{"compound": "Br6Cs2MgSr", "space_group": "Fm-3m", "system": "strontium-site lanthanum (La_{Sr}), 14.3% La", "method": "DFT-r2SCAN", "calculated largest energy gap near the Fermi level [eV]": 4.711, "calculated energy separation between the highest filled and lowest empty states [eV]": 0.000}
{"compound": "ordered AlAs0.5Sb0.5", "space_group": "Pmc21", "method": "DFT-PBEsol", "a [Å]": 4.174, "cell length b [Å]": 7.221, "cell length c [Å]": 6.859}
{"compound": "InSnSr2", "space_group": "Fm-3m", "system": "neutral strontium vacancy (V_{Sr}), 32-atom cell", "method": "HSE12s", "density of states within about 0.4 eV of the Fermi energy [states/eV per atom]": 0.531}
{"compound": "HfSe6TaZr", "space_group": "P3m1", "system": "selenium-site phosphorus (P_{Se}) (site 2 of 6), 1 in 24", "method": "rVV10", "density of states within about 0.4 eV of the Fermi energy [states/eV per atom]": 0.334}
{"compound": "HgP2", "space_group": "Cm", "method": "r2SCAN+SOC", "remark": "doubtful: it includes the strain energy of another functional's geometry", "formation enthalpy [eV per atom]": 0.04}
{"compound": "AlC3Ta4 MAX phase", "system": "tantalum-site ruthenium (Ru_{Ta}) (6-fold site), 12.5% Ru", "method": "WC", "density of states within about 0.4 eV of the Fermi energy [states/eV per atom]": 0.358}
{"compound": "Hf3Lu4O12", "space_group": "P-1", "system": "(100) face, 12.0 Å film", "method": "DFT-PBEsol", "specific surface energy [J m⁻²]": 1.44}
{"compound": "hexagonal magnesium boron nitride", "system": "magnesium-site manganese (Mn_{Mg}) (3-fold site), 1 in 24", "method": "DFT-PBEsol", "substitution energy [eV]": 1.95}
{"compound": "Nb12PtSn3", "space_group": "Pmmm", "system": "neutral niobium vacancy (V_{Nb}) (site 5 of 5), 32-atom cell, from the pure elements", "method": "DFT-PBEsol", "formation energy [eV]": 2.33}
{"compound": "AlC2Ta2Zr", "space_group": "P63/mmc", "system": "neutral hydrogen interstitial (H_{i}), 48-atom cell, from the pure elements", "method": "r2SCAN+D3(BJ)-ATM", "formation energy [eV]": 0.19}
{"compound": "LaRuNAs", "space_group": "P4/nmm", "method": "TM", "density of states within about 0.4 eV of the Fermi energy [states/eV per atom]": 0.425}
{"compound": "pyrite-type N2Si", "system": "nitrogen-site nickel (Ni_{N}), 1 in 32", "method": "DFT-PBEsol", "net magnetic moment of the simulation cell (spin only) [Bohr magnetons]": 1, "highest spin moment of any atom [Bohr magnetons]": 0.321}
{"compound": "Al6N5P", "space_group": "R3", "method": "DFT-r2SCAN", "V/N [Å3/atom]": 11.7}
{"compound": "Ag7Pt", "space_group": "Fm-3m", "system": "neutral platinum vacancy (V_{Pt}), 32-atom cell, Pt-rich", "method": "MACE-MPA-0 (machine-learned potential)", "formation energy [eV]": 1.06}
{"compound": "Cs2HfCl4Br2", "space_group": "C2/m", "system": "(100) surface, 12.7 Å film", "method": "PET-MAD-S 1.6 (machine-learned potential)", "specific surface energy [J m⁻²]": 0.12}
{"compound": "ZrSiO4", "space_group": "I41/amd", "system": "Be substituting for Si, 25% Be", "method": "DFT-r2SCAN", "net magnetic moment of the simulation cell (spin only) [Bohr magnetons]": 2, "highest spin moment of any atom [Bohr magnetons]": 0.353}
{"compound": "CaCuTe3Y", "space_group": "P21/m", "system": "(010) face, 6.3 Å film", "method": "DFT-r2SCAN", "ionisation energy [eV]": 4.26}
{"compound": "ordered Ga0.75Al0.25As", "space_group": "P21", "system": "neutral gallium self-interstitial (Ga_{i}), 64-atom cell, from the pure elements", "method": "r2SCAN-L", "remark": "doubtful: it includes the strain energy of another functional's geometry", "formation energy [eV]": 2.52}
{"compound": "Hf2S5SnTe", "space_group": "P3m1", "system": "neutral hafnium vacancy (V_{Hf}) (3-fold site), 36-atom cell", "method": "HSE06+D3(BJ)", "density of states within about 0.4 eV of the Fermi energy [states/eV per atom]": 0.071}
{"compound": "CaNi8", "space_group": "I4/mmm", "system": "neutral hydrogen interstitial (H_{i}), 27-atom cell", "method": "DFT-HSE06", "net magnetic moment of the simulation cell (spin only) [Bohr magnetons]": 16.3, "highest spin moment of any atom [Bohr magnetons]": 0.832}
{"compound": "Ag3Nb2Pd5Pt2", "space_group": "Cm", "method": "PET-MAD-S 1.6 (machine-learned potential)", "vt (polycrystal) [km s⁻¹]": 2.135, "Debye temperature ΘD from the average sound velocity [K]": 283.9}
{"compound": "HfRhPdSn", "space_group": "F-43m", "system": "(110) surface, 9.2 Å film", "method": "DFT (LDA)", "remark": "doubtful: it includes the strain energy of another functional's geometry", "specific surface energy [J m⁻²]": 1.70}
{"compound": "HfN3NbTi", "space_group": "P3m1", "method": "BEEF-vdW", "density of states within about 0.2 eV of the Fermi energy [states/eV per atom]": 0.394}
{"compound": "Co4O8Sr", "space_group": "R-3m", "system": "neutral oxygen vacancy (V_{O}) (site 2 of 2), 26-atom cell, from the pure elements", "method": "DFT-r2SCAN", "formation energy [eV]": 3.25}